First-principles data

HISS predicts that Ag on Ti's site in tetragonal SrTiO3 (I4/mcm) (net spin 1 μB at charge -2 and 0 μB at charge -3) (remark: depends on the cell's size; may include a distortion of the host itself; such barriers missed their lab check, and real ones can be far lower) has an Eb,n (classical, CC diagram, q = -2 before capture) of 0.01 eV, a Marcus barrier for electron capture in charge state -2 of 0.01 eV and a Marcus barrier for hole capture in charge state -3 of 0.51 eV.
HISS predicts that a V(O)-C(O) pair in monoclinic hafnium oxide (O sites: CN = 4 to Hf, d_avg = 2.20 Å, and CN = 3 to Hf, d_avg = 2.08 Å, M = 1 μB (q = -1), 0 μB (q = -2), metastable at q = -2) (remark: such barriers missed their lab check, and real ones can be far lower) has an Eb,n (classical, CC diagram, q = -1 before capture) of 0.00 eV and a Marcus barrier for electron capture in charge state -1 of 0.00 eV.
DD-r2SCAN predicts that a W(Al) center in alpha-alumina (R3̄c) (total magnetic moment 0 μB for q = +3 and 1 μB for q = +2) (remark: the carrier changes its orbital on the way; a lower state was found; such barriers missed their lab check, and real ones can be far lower) has a ΔEb for hole capture, q = +2 (classical, from potential energy curves along the configuration coordinate) of 0.68 eV and a Marcus barrier for hole capture in charge state +2 of 0.59 eV.
r²SCAN gives a Siᵢ center in 3C-silicon carbide (F4̄3m) (total magnetic moment 1 μB for q = +1 and 0 μB for q = 0) (remark: one charge is never the lowest (negative U); the carrier changes its orbital on the way; such barriers missed their lab check, and real ones can be far lower) an Eb,n (classical, CC diagram, q = +1 before capture) of 0.15 eV, a Marcus barrier for electron capture in charge state +1 of 0.10 eV and a Marcus barrier for hole capture in charge state 0 of 0.68 eV.
r²SCAN predicts that a Siᵢ-Bi(Si) pair in silicon (spin-polarized, total moment 1 μB at charge state +2 and 0 μB at charge state +1, not the lowest-energy structure but a metastable one at charge state +2) (remark: one charge is never the lowest (negative U); the pair isn't bound at some charges; one vibration describes it poorly; such barriers missed their lab check, and real ones can be far lower) has a ΔEb for hole capture, q = +1 (classical, from potential energy curves along the configuration coordinate) of 0.18 eV.
r²SCAN gives a Ni(Ga) center in gallium phosphide (total magnetic moment 3 μB for q = 0 and 2 μB for q = -1) (remark: from an extrapolated curve; such barriers missed their lab check, and real ones can be far lower) an Eb,n (classical, CC diagram, q = 0 before capture) of 2.35 eV and a ΔEb for hole capture, q = -1 (classical, from potential energy curves along the configuration coordinate) of 0.21 eV.
HSE06 gives C on N's site next to a vacancy of N in beta-Si3N4 (P63/m) (on the N site with 3 Si neighbours at a mean 1.73 Å and the N site with 3 Si neighbours at a mean 1.74 Å, net spin 1 μB at charge -1 and 0 μB at charge -2, in a metastable form at charge -2) (remark: the pair isn't bound at some charges; such barriers missed their lab check, and real ones can be far lower) an Eb,n (classical, CC diagram, q = -1 before capture) of 0.25 eV, a Marcus barrier for electron capture in charge state -1 of 0.16 eV and a Marcus barrier for hole capture in charge state -2 of 1.81 eV.
HSE06 gives a Zn(Ga)-Be(Ga) pair in gallium nitride (total magnetic moment 0 μB for q = 0 and 1 μB for q = -1) (remark: one charge is never the lowest (negative U); one vibration describes it poorly; from an extrapolated curve; such barriers missed their lab check, and real ones can be far lower) an Eb,n (classical, CC diagram, q = 0 before capture) of 0.11 eV.
DD-r2SCAN gives Fe on Sn's site in rutile SnO2 (P42/mnm) (net spin 4 μB at charge 0 and 5 μB at charge -1) (remark: from an extrapolated curve; such barriers missed their lab check, and real ones can be far lower) a ΔEb for hole capture, q = -1 (classical, from potential energy curves along the configuration coordinate) of 0.05 eV.
r²SCAN predicts that a Tc(Ti) center in rutile (titanium dioxide) (total magnetic moment 1 μB for q = +2 and 2 μB for q = +1) (remark: depends on the cell's size; from an extrapolated curve; such barriers missed their lab check, and real ones can be far lower) has an Eb,n (classical, CC diagram, q = +2 before capture) of 0.13 eV.
HSE06 predicts that As on O's site in monoclinic ZrO2 (P21/c) (on the O site with 3 Zr neighbours at a mean 2.09 Å, net spin 0 μB at charge +5 and 1 μB at charge +4, in a metastable form at charge +4) (remark: it has rearranged away from the named sites; one charge is never the lowest (negative U); the host also self-traps holes; such barriers missed their lab check, and real ones can be far lower) has a ΔEb for hole capture, q = +4 (classical, from potential energy curves along the configuration coordinate) of 0.88 eV and a Marcus barrier for hole capture in charge state +4 of 1.03 eV.
DD-r2SCAN predicts that Al on Ge's site next to S on Ge's site in diamond-cubic Ge (Fd-3m) (net spin 1 μB at charge 0 and 0 μB at charge -1) (remark: it has rearranged away from the named sites; one vibration describes it poorly; from an extrapolated curve; such barriers missed their lab check, and real ones can be far lower) has a ΔEb for hole capture, q = -1 (classical, from potential energy curves along the configuration coordinate) of 0.00 eV.
DD-r2SCAN predicts that a Cu(Ga) center in gallium arsenide (total magnetic moment 1 μB for q = -1 and 0 μB for q = -2) (remark: from an extrapolated curve; such barriers missed their lab check, and real ones can be far lower) has a ΔEb for hole capture, q = -2 (classical, from potential energy curves along the configuration coordinate) of 0.86 eV.
HISS gives Al on Ga's site next to a vacancy of O in beta-Ga2O3 (C2/m) (on the O site with 3 Ga neighbours at a mean 1.91 Å and the Ga site with 6 O neighbours at a mean 2.00 Å, net spin 1 μB at charge +1 and 0 μB at charge 0, in a metastable form at charge 0) (remark: one charge is never the lowest (negative U); the pair isn't bound at some charges; one vibration describes it poorly; such barriers missed their lab check, and real ones can be far lower) an Eb,n (classical, CC diagram, q = +1 before capture) of 0.06 eV and a Marcus barrier for electron capture in charge state +1 of 0.00 eV.
HISS predicts that As on Si's site next to C on O's site in alpha-quartz SiO2 (P3221) (net spin 0 μB at charge -1 and 1 μB at charge -2, in a metastable form at charge -1) (remark: it has rearranged away from the named sites; one charge is never the lowest (negative U); the pair isn't bound at some charges; such barriers missed their lab check, and real ones can be far lower) has an Eb,n (classical, CC diagram, q = -1 before capture) of 0.40 eV.
HSE06 predicts that a F(O) center in zircon (ZrSiO₄) (total magnetic moment 0 μB for q = +1 and 1 μB for q = 0) (remark: one charge is never the lowest (negative U); from an extrapolated curve; such barriers missed their lab check, and real ones can be far lower) has an Eb,n (classical, CC diagram, q = +1 before capture) of 0.01 eV and a Marcus barrier for electron capture in charge state +1 of 0.02 eV.